Calculated properties

Calculations on AlGa3Pd2Sc2 in Cm with r2SCAN meta-GGA yield a V/N of 16.9 Å^3/atom.